{"formula": "La8PtSn2", "sg": "No. 12", "xc": "r²SCAN", "states at the Fermi level per eV per atom of its element (La 5d)": 0.95, "states at the Fermi level per eV per atom of its element (La 4f)": 0.099, "states at the Fermi level per eV per atom of its element (Pt 5d)": 0.23, "states at the Fermi level per eV per atom of its element (Sn 5s)": 0.020, "states at the Fermi level per eV per atom of its element (Sn 5p)": 0.18}
{"formula": "Mg2GeBr6", "sg": "No. 162", "xc": "r2SCAN with spin–orbit coupling", "valence spin splitting [meV]": 0.00, "valence spin splitting coefficient α [eV Å]": 0.00, "conduction spin splitting [meV]": 0.00, "conduction spin splitting coefficient α [eV Å]": 0.00}